First-principles data

SnSi4C5 (I-4m2), -0.75% biaxial strain in the (001) plane; PBE (remark: doubtful); mean electronic dielectric constant ε_∞: 7.547; long-wavelength refractive index n_∞ averaged over polarisation directions: 2.747
F1 H1 K2 (P4/mmm, No. 123), biaxially strained by +3% in the (110) plane; PBE; mean electronic dielectric constant ε_∞: 2.318; long-wavelength refractive index n_∞ averaged over polarisation directions: 1.523
GaN (gallium nitride), with the lattice vectors of AlN; PBE; mean electronic dielectric constant ε_∞: 5.317; long-wavelength refractive index n_∞ averaged over polarisation directions: 2.306; Δn (n_e − n_o): 0.019; vs observed: unstrained GaN (hexagonal, P63mc): electronic permittivity = 5.35 (298 K); unstrained GaN (wurtzite, P63mc): refractive index = 2.3 (infrared)
hexagonal La2O3 (P-3m1); PBEsol; mean electronic dielectric constant ε_∞: 4.809; vs observed: electronic permittivity = 4 (refractive index squared)
wurtzite AlSb, biaxially strained by +1% in the (11-20) plane; PBE (remark: doubtful); mean electronic dielectric constant ε_∞: 11.98; long-wavelength refractive index n_∞ averaged over polarisation directions: 3.461; vs observed: unstrained AlSb (zincblende, F-43m): electronic permittivity = 10.24 (from refractive index), refractive index = 3.4 (at 785 nm)
4H-SiC (P6_3mc, No. 186); LDA; mean electronic dielectric constant ε_∞: 7.139; vs observed: electronic permittivity = 6.78 (4H, along c)
tetragonal CaTiO3 (I4/mcm), on the lattice of SrTiO3; LDA; mean electronic dielectric constant ε_∞: 6.472; long-wavelength refractive index n_∞ averaged over polarisation directions: 2.544; Δn (n_e − n_o): 0.035; vs observed: unstrained CaTiO3 (Pnma): electronic permittivity = 6 (from n squared); unstrained CaTiO3 (perovskite, Pnma): refractive index = 2.34 (natural mineral), size of the birefringence = 0.017 (at 589 nm)
B2 KI; PBE; mean electronic dielectric constant ε_∞: 3.201; vs observed: KI (Fm-3m): electronic permittivity = 2.65 (290 K)
Sr2HfTiO6 (strontium hafnium titanium oxide) (I4/m, No. 87); PBEsol; mean electronic dielectric constant ε_∞: 5.251; long-wavelength refractive index n_∞ averaged over polarisation directions: 2.292; Δn (n_e − n_o): 0.018
double perovskite Ba2ScNbO6; PBE; mean electronic dielectric constant ε_∞: 5.181; long-wavelength refractive index n_∞ averaged over polarisation directions: 2.276; Δn (n_e − n_o): 0.000
ZrO2 (P42/nmc); LDA; mean electronic dielectric constant ε_∞: 5.578; vs observed: electronic permittivity = 4.9 (tetragonal, orientation average)
Al1 B1 P2 (P-4m2, No. 115); PBE (remark: doubtful); mean electronic dielectric constant ε_∞: 9.863